Task: estimate the an optimally tuned hybrid (PBE-based) result for HfAs2O6F2 (P-3).
Answer: optimally tuned αSR 31.6 % and spread of the WF selected for tuning 1.46 Å²

Q: What does an optimally tuned hybrid (PBE-based) give for Li2CdSnS4 (Pmn21)?
A: The optimally tuned αSR is 34.1 % and the spread of the WF selected for tuning is 1.89 Å².

Task: estimate the an optimally tuned hybrid (PBE-based) result for GaAlO3 (R-3).
Answer: optimally tuned αSR 29.5 % and spread of the WF selected for tuning 1.00 Å²

Task: estimate the an optimally tuned hybrid (PBE-based) result for LiSrP (P63/mmc).
Answer: optimally tuned αSR 26.6 % and spread of the WF selected for tuning 3.29 Å²

Task: estimate the an optimally tuned hybrid (PBE-based) result for PbZrO3 (R3c).
Answer: optimally tuned αSR 20.0 % and spread of the WF selected for tuning 2.41 Å²

Task: estimate the an optimally tuned hybrid (PBE-based) result for Sr14(O2)15 (P-1).
Answer: optimally tuned αSR 36.7 % and spread of the WF selected for tuning 1.89 Å²

Q: What does an optimally tuned hybrid (PBE-based) give for CsSc(SO4)2 (P-3)?
A: The optimally tuned αSR is 40.0 % and the spread of the WF selected for tuning is 3.18 Å².

Q: What does an optimally tuned hybrid (PBE-based) give for Cs2SnI2Br4 (I4/mmm)?
A: The optimally tuned αSR is 41.9 % and the spread of the WF selected for tuning is 2.57 Å².

Task: estimate the an optimally tuned hybrid (PBE-based) result for ZnZr(BO3)2 (R-3).
Answer: optimally tuned αSR 30.5 % and spread of the WF selected for tuning 0.92 Å²

Q: What does an optimally tuned hybrid (PBE-based) give for NaAcSe2 (P63mc)?
A: The optimally tuned αSR is 41.0 % and the spread of the WF selected for tuning is 2.69 Å².

Q: What does an optimally tuned hybrid (PBE-based) give for Li2AgSb (F-43m)?
A: The optimally tuned αSR is 22.2 % and the spread of the WF selected for tuning is 4.48 Å².

Task: estimate the an optimally tuned hybrid (PBE-based) result for TlScS2 (P63/mmc).
Answer: optimally tuned αSR 24.7 % and spread of the WF selected for tuning 4.37 Å²

Task: estimate the an optimally tuned hybrid (PBE-based) result for CaYO2(NO2) (Cmm2).
Answer: optimally tuned αSR 27.4 % and spread of the WF selected for tuning 1.25 Å²

Task: estimate the an optimally tuned hybrid (PBE-based) result for potassium lithium molybdate (P63).
Answer: optimally tuned αSR 28.5 % and spread of the WF selected for tuning 3.02 Å²

Q: What does an optimally tuned hybrid (PBE-based) give for arsenic dioxide (Pnma)?
A: The optimally tuned αSR is 28.2 % and the spread of the WF selected for tuning is 1.16 Å².

Task: estimate the an optimally tuned hybrid (PBE-based) result for Na3LiGe2O6 (C2/m).
Answer: optimally tuned αSR 27.9 % and spread of the WF selected for tuning 2.36 Å²